First-principles data

Q: What does DFT (PBE) give for PbSnSe₃ in R3m (remark: doubtful: it includes the strain energy of another functional's geometry)?
A: The E_f is -0.35 eV per atom.

Task: estimate the DFT (PBEsol) result for CaMgSc4Se8 in F-43m.
Answer: E_f -1.63 eV per atom